Computed values

With HSE12s, we obtain for As₂Se₃ (P-3m1, No. 164) a computed band gap E_g of 0.96 eV. In experiments on As2Se3 (amorphous), the optical gap is 1.76 eV (300 K, liquid quenched). Calculations on At₃CaK (P6₃/mmc, No. 194) with HLE17 yield a computed band gap E_g of 3.39 eV. Calculations on Al2BP2As (I-4m2) (-1% uniaxial strain along [100]) with DFT-HSE06 yield a computed band gap E_g of 1.42 eV. With HSE06+D3, we obtain for CdSe (P3₂21, No. 154) (remark: doubtful) a computed band gap E_g of 0.89 eV. When CdSe (P63mc) is measured, the band gap is 1.7 eV (bulk).